Simulation summary

| Compound | System | Theory | Shortest nonbonded F···S distance between adsorbate F and surface S [angstrom] | Maximum adsorption-induced C–F bond length change [angstrom] | Maximum adsorption-induced C–H bond length change [angstrom] |
|---|---|---|---|---|---|
| CH3F(ads) on freestanding ML-MoS2 | coverage 0.72 per nm², intact | r²SCAN+rVV10 | 3.25 | 0.005 | 0.001 |